RPBE//rev-vdW-DF2 run on the reaction Ir(Me-amd)(CO)2(g) + 1/2 H2O2(g) → Ir(s) + CH3NC(CH3)NCH2(g) + 2 CO(g) + H2O(g), Me-amd: N,N'-dimethylacetamidinate (remark: this method missed its lab check, putting depositions too far uphill) finished: ΔE_elec of reaction = 0.79 eV, free energy change of the reaction at 200 °C, 1 bar of each gas = -1.10 eV, free energy change of the reaction at 300 °C, 1 bar of each gas = -1.45 eV, free energy change of the reaction at 400 °C, 1 bar of each gas = -1.79 eV
r2SCAN run on cation-codoped polar orthorhombic ZrO2 containing Ga (6.25% of cation sites) and Nb (6.25% of cation sites), stress-free, one quasi-random Zr28Ga2Nb2O64 cell (remark: not checked against measurements) finished: ⟨ε∞⟩ = 5.08
B2GP-PLYP-D3(BJ)//ωB97X-D3(BJ) run on gaseous Se2, name: diselenium (remark: the singlet is spin-contaminated, so the true gap is probably about twice this) finished: Eel(S = 0) − Eel(S = 1) = 0.24 eV
ωB97M-V//ωB97X-D3(BJ) run on gaseous CF3Br, name: bromotrifluoromethane (remark: a structure keeps a stray imaginary mode) finished: adiabatic ionisation potential (AIP) = 11.23 eV
RPBE//rev-vdW-DF2 run on C2H2(ads) on TaSi2(10-12) with Si termination (remark: the same calculation in rev-vdW-DF2 missed its lab check) finished: adsorption energy E_ads (negative = bound) = -1.98 eV, ΔE_form (ref. CH4(g) and H2(g)) = 2.56 eV
HSE06 on r²SCAN geometries run on amorphous In-Ga-Zn oxide (In:Ga:Zn = 1:3:6), O atom (bonded to 4 Zn; 2.97 Å from the defect) at an O vacancy holding one H (charge +1; as H on metal; the missing O was bonded to 1 Ga and 3 Zn; nearest metals Zn at 1.7 Å, Zn at 1.9 Å, Zn at 2.2 Å, Ga at 2.9 Å and Zn at 2.9 Å) (remark: such values missed their lab check; a learned potential made the glass) finished: C_Q (e²qQ/h) of ¹⁷O = 1.81 MHz
r2SCAN run on amorphous oxide of In and Ga in the atomic ratio 3:1, O atom (bonded to 2 In and 1 Ga; 2.35 Å from the defect) at an O vacancy holding one H (charge +1; as H on metal; the missing O was bonded to 3 In and 1 Ga; nearest metals Ga at 1.7 Å, In at 2.2 Å, In at 2.5 Å, Ga at 3.3 Å and In at 3.4 Å) (remark: not checked against measurements; a learned potential made the glass; without the cell's charged background, about 0.2 eV higher per unit of positive charge; with the core hole its sign may differ) finished: initial-state O 1s core-level shift (CLS) from the mean O binding energy in the defect-free film = 0.39 eV, initial-state oxygen 1s core-electron binding energy minus that of the same atom without the defect = 0.40 eV
r²SCAN+rVV10 run on (2×2)-O/Ru(0001) (0.25 ML, hcp hollow), Se atom (in HSe; bonded to H, and to 3 Ru of the surface) of reacted H2Se (split into HSe (on Ru) and H (on Ru)), coverage 0.99 per nm² (remark: other products may be lower) finished: r(Se-H) = 1.48 Å, closest Se–Ru contact distance to the surface = 2.51 Å, longest Se–Ru bond length to the surface = 2.95 Å, height h above the top non-H atom of the adsorbate-free slab = 1.0 Å
ωB97M-V//ωB97X-D3(BJ) run on gaseous BCl2I, name: dichloroiodoborane finished: cation relaxation energy (E_relaxed − E_neutral geometry) = -0.19 eV, anion relaxation energy (E_relaxed − E_neutral geometry) = -0.49 eV
ωB97M-V/SMD//B3LYP-D4 with no outer waters run on aqueous [Co(C2H4O7P2)(H2O)4]²⁻, octahedral, quartet, ligand bound by 2 phosphoryl O, protonated at alcohol O; ligand, in any protonation state: 1-hydroxyethane-1,1-diphosphonate finished: Co IAO atomic charge = 1.40 e, intrinsic atomic orbital charge on the 1-hydroxyethane-1,1-diphosphonate ligand = -3.47 e, average H2O ligand charge (IAO) = 0.02 e, intrinsic atomic orbital (IAO) charge of the most positive hydrogen = 0.429 e, integrated spin density on Co = 2.79
r2SCAN run on amorphous In-Ga-Zn-O (In:Ga:Zn = 5:1:3), Zn atom (bonded to 4 O; to 5 O without the defect; 2.21 Å from the defect) at an O vacancy holding one H (charge +1; as H on metal; the missing O was bonded to 2 In and 1 Zn; nearest metals In at 2.1 Å, In at 2.1 Å, Zn at 2.2 Å, In at 3.2 Å and Zn at 3.2 Å) (remark: such values missed their lab check; a learned potential made the glass) finished: QCC C_Q for Zn-67 = -26.3 MHz, quadrupolar asymmetry = 0.39
HSE06 run on hafnon (HfSiO4), Ge dopant on a Hf site, in its lowest form at each charge (remark: not checked against measurements) finished: V_rel (q = -2, EF = VBM) = 11.7 Å³, trace of the relaxation volume tensor for q = -2, EF at the CBM = 3.8 Å³, biaxial strain coefficient of the formation energy ((001) plane, tensile strain positive) in charge state -2, Fermi energy at the valence-band maximum = -202 meV/%, strain coefficient of the formation energy for uniaxial stress along [100], tension positive, charge state q = -2, EF = VBM = -96 meV/%
r²SCAN + harmonic transition-state theory run on O-vacancy defect near the interface between Si4O5N2 and Si(001), 0.3 Å into the amorphous Si4O5N2 from interface 1, total charge 0, reaction: Si-Si + HF → Si-F + H-Si (remark: one path at one site in one model; the reactants have a lower arrangement; only H's modes are counted; no tunnelling; not checked against measurements) finished: kH/kD for the forward reaction at 125 °C = 3.3, kH/kD for the forward reaction at 400 °C = 2.2
TASK on r²SCAN geometries run on As-site-doped GaAs (F-43m) with 8.1×10²⁰ Te atoms per cm³ (3.7% of that sublattice), periodic array of neutral dopants, at the undoped r2SCAN lattice, no spin-orbit coupling (remark: not checked against measurements) finished: calculated band gap Eg of the undoped host = 1.543 eV
PBEsol run on GaAs (F-43m), ordered alloy formed by replacing 1 out of every 4 As atoms with Sb, neutral Ga4As3Sb cell of symmetry P-43m, in tension along [111], other stresses relaxed finished: true stress σ at a tensile strain of 15% = 11.6 GPa, true stress σ at a tensile strain of 16% = 11.6 GPa, true stress σ at a tensile strain of 17.5% = 11.5 GPa, true stress σ at a tensile strain of 20% = 9.90 GPa
r2SCAN run on cubic Al3Sc (Pm-3m), unsupported (100) film with a thickness of 0.61 nm, made, 3 atomic layers, both faces Al-terminated finished: relaxed interlayer distance between layers 1 and 2 from the top = 2.060 Å, relaxed interlayer distance between layers 2 and 3 from the top = 2.060 Å
PBE0-D3(BJ) run on gaseous Ru(tfac)3, tfac: trifluoroacetylacetonato finished: molecular dipole = 3.70 D, energy of the highest-lying occupied molecular orbital = -6.48 eV, calculated HOMO-LUMO energy gap = 3.18 eV, zero-point correction = 715.9 kJ mol⁻¹, absolute entropy at 298 K (standard state) = 827 J/(mol K), harmonic vibrational frequency of the most intense IR band = 1335 cm^-1
ωB97M(2)//PBE0-D3(BJ) run on gas-phase reaction [Sn(OH)2]2 → 2 Sn(OH)2 (remark: not checked against measurements) finished: ΔH_diss at 298 K = 153.6 kJ mol⁻¹
harmonic transition-state theory on rev-vdW-DF2 run on the reaction SiBr3CH3* → SiBr3* + CH3* on Si-terminated hexagonal MoSi2(10-11) (remark: this method missed its lab check on barriers; the surface itself rearranges) finished: common logarithm of the rate constant of the back reaction in s⁻¹ per site, at 300 °C and unit coverages = -6.2
ωB97X-D3(BJ) run on gaseous TaO(NH2), name: amidooxotantalum finished: net atomic charge of tantalum in the Hirshfeld scheme = 0.44 e, net atomic charge of oxygen in the Hirshfeld scheme = -0.39 e, sum of Hirshfeld atomic charges in the amido ligand = -0.05 e
TASK on r²SCAN geometries run on Si-substituted beta-Ga2O3 (C2/m, Ga-site fraction 1.67%, dopant concentration 6.3×10²⁰ cm⁻³), periodic array of neutral dopants, site beside 4 O, at the undoped r2SCAN lattice, no spin-orbit coupling (remark: the same calculation in HSE06 missed its lab check) finished: Fermi energy EF above the valence-band maximum (VBM) = 4.809 eV, optical band gap widening = 0.758 eV, electron optical effective mass = 0.408 mₑ, unscreened plasma frequency = 1.46 eV
HSE06 ΔSCF on r²SCAN+rVV10 geometries run on (101) face of alpha-cristobalite SiO2 carrying 4.9 hydroxyls per square nanometre as single silanols, Cl atom (in Cl3HOW; bonded to W; one of 2 alike) of the adsorbed product of the step O-WCl4* + H2O → O-WCl3(OH)* + HCl (earlier: WCl5 binds at O-H and loses Cl as HCl), coverage 0.61 per nm² (remark: not checked against measurements; the product may have lower forms) finished: Cl 2p3/2 binding energy shift relative to Cl bonded to H in gas-phase HCl = -2.51 eV
r²SCAN+rVV10 run on fluorinated wz-ZnO(10-10), 11.9 F nm⁻², ligand transfer F* + Zn(C2H5)2 → C2H5* + ZnF(C2H5), which hands C2H5 to a top Zn atom (originally bonded to 4 F and 1 O), 1.34 nm² cell (remark: other bonds change too; the saddle may be that of another motion; the surface is metastable, as it has a lower form) finished: ZPE(TS) − ZPE(separated reactants) = 0.00 eV
r²SCAN + transition-state theory with a kT/h prefactor run on a Si dangling bond (backed by three Si) near the interface of HfO2/SiO2 on Si(001), 0.4 Å into the Si from interface 1, the upper (001) face of Si against SiO2, total charge +1, reaction: Si-H + H on an anion → bare Si + H2 (remark: one path at one site in one model; the products have a lower arrangement; the same calculation in HSE06 missed its lab check) finished: log10 of the reverse-reaction rate per second with zero-point vibrational energy correction, 125 °C = 2.3, log10 of the reverse-reaction rate per second with zero-point vibrational energy correction, 400 °C = 6.9
PBE0-D3(BJ)//ωB97X-D3(BJ) run on gaseous GeCl3(NEtMe), name: trichloro(ethylmethylamino)germane (remark: not checked against measurements) finished: ionization energy without geometry relaxation = 8.82 eV, adiabatic electron affinity EA_ad = 1.40 eV, anion vertical detachment energy = 3.08 eV
PBE0-D3(BJ) run on gaseous ScCl2(NEtMe) finished: molecular dipole = 3.48 D, energy of the highest-lying occupied molecular orbital = -6.96 eV, calculated HOMO-LUMO energy gap = 4.75 eV, zero-point correction = 295.1 kJ mol⁻¹, absolute entropy at 298 K (standard state) = 438 J/(mol K), harmonic vibrational frequency of the most intense IR band = 464 cm^-1
r²SCAN + T-matrix and Boltzmann transport run on InAs, C dopant on an In site, charge +1, no free-carrier scattering, 1e20 defects/cm³ (remark: this method missed its lab check on dopants that give free carriers; the defect's scattering is probably a little low; the host's gap nearly or wholly closes in this functional) finished: mean defect scattering rate of 0.5 THz phonons = 0.099 ns⁻¹, mean defect scattering rate of 1 THz phonons = 3.7 ns⁻¹, mean defect scattering rate of 1.5 THz phonons = 43 ns⁻¹, mean defect scattering rate of 2 THz phonons = 74 ns⁻¹
ωB97M-V//ωB97X-D3(BJ) run on Cl⁻ + Ru(NH2)⁺ ion-pair channel of gas-phase RuCl(NH2) under electron impact (remark: not checked against measurements) finished: thermochemical threshold at 0 K = 7.76 eV
r²SCAN ΔSCF on r²SCAN+rVV10 geometries run on bare Cu(111) slab, F atom (bonded to C; one of 3 alike) of intact adsorbed CF3COOH, coverage 1.14 per nm² (remark: not checked against measurements; the hole is probably overscreened in this small cell; a charge-transfer final state, so the main line may lie higher) finished: ΔBE(F 1s) vs. F bonded to C in CF3COOH(g) (adsorbate-free surface work function Φ added) = -1.31 eV, core-hole screening part of the F 1s CLS relative to F bonded to C in an isolated CF3COOH molecule, with the pre-adsorption surface work function added to the binding energy = -1.63 eV
r²SCAN-D4//ωB97X-D3(BJ) run on dissociative electron attachment to gas-phase SOF yielding SF⁻ + O (remark: not checked against measurements) finished: thermochemical threshold at 0 K = 3.48 eV
PBE0-D4//rev-vdW-DF2 run on sublimation 1/2 Al2(C7H17N2O)2(Me)4(s) → AlC9H23N2O(g) (C7H17N2O has SMILES CN(C)CC([O-])CN(C)C), molecular crystal, space group P-1, 1 formula unit per primitive cell, hypothetical packing copied from the In analogue, an ordered model of a disordered crystal (remark: the same calculation in rev-vdW-DF2 missed its lab check on differences between like compounds) finished: static sublimation energy without vibrational contributions = 122.5 kJ mol⁻¹, sublimation enthalpy at 298 K from the static energy with a −2RT correction = 117.6 kJ mol⁻¹
r2SCAN run on cubic WN (Pm-3m), Ni_{i} migration (remark: not checked against measurements; a lower path may be missing) finished: barrier to long-range 3D migration = 5.95 eV, transition-state solution energy of Ni, highest saddle, vs. elemental bulk Ni = 7.07 eV